Compound; Symmetry; Method; Result
lanthanum palladium gold arsenide La2Pd3AuAs4; P-4m2; r2SCAN; "R at λ = 450 nm 48 %; R at λ = 550 nm 47 %; R at λ = 633 nm 46 %; R at λ = 650 nm 45 %"
Fe3Cr2Ti(PO4)6; P1; HSE06; computed Eg^dir 1.61 eV
C15 NaPt2; -; r2SCAN; "elastic stiffness C11 212 GPa; elastic stiffness C12 103 GPa; elastic stiffness C44 87.9 GPa"
Sn3SbAs2; Fmm2; r2SCAN+rVV10; "modulus of rigidity 29.4 GPa; tensile modulus 75.0 GPa; negative ratio of transverse to axial strain 0.28; D_calc 6.62 g cm⁻³; bulk modulus −V(∂P/∂V) 51.0 GPa; universal anisotropy 2.0"
strontium iron oxide Sr2FeO3; Immm; r2SCAN+U; E(VB) − E(VB−1) in the spin channel of the valence-band maximum 0.67 eV
Tl2(HF2)F; Immm; r2SCAN+rVV10; "EFG tensor eigenvalue Vzz for H 0.78 ×10²¹ V/m²; hydrogen electric field gradient (EFG) asymmetry parameter 0.01; H quadrupolar coupling constant CQ (absolute value) 0.054 MHz; highest H NQR frequency 0.041 MHz"
CuInSeS; R3m; r2SCAN; product of resistivity and electron mean free path along the least favourable axis 179 ×10⁻¹⁶ Ω m²
K4AgCu3F12; I4/mmm; r2SCAN+U; magnetization M 0.00 μ_B/atom
cesium silver cadmium chloride CsAgCdCl4; P21/m; r2SCAN+rVV10; E_f -1.44 eV per atom
intermetallic YBi2; I4/mcm; r2SCAN+rVV10; "interband part of Im ε(ω) at a photon energy of 0.5 eV 25; interband part of Im ε(ω) at a photon energy of 0.75 eV 14; interband part of Im ε(ω) at a photon energy of 1 eV 13; interband part of Im ε(ω) at a photon energy of 1.25 eV 15; interband part of Im ε(ω) at a photon energy of 1.5 eV 15; interband part of Im ε(ω) at a photon energy of 2 eV 16"
NiRu2IrAl4; R-3m; r2SCAN; "CIELAB lightness L* 74; CIE 1976 a* coordinate -1; colour coordinate b* 2; CIELAB chroma C* 3"
intermetallic BaLaPd4Sn2; P-6m2; r2SCAN; "Ba 5d PDOS at EF (states/eV/Ba atom) 0.50; La 5d PDOS at EF (states/eV/La atom) 0.63; La 4f PDOS at EF (states/eV/La atom) 0.081; Pd 4d PDOS at EF (states/eV/Pd atom) 0.31; Sn 5s PDOS at EF (states/eV/Sn atom) 0.034; Sn 5p PDOS at EF (states/eV/Sn atom) 0.94"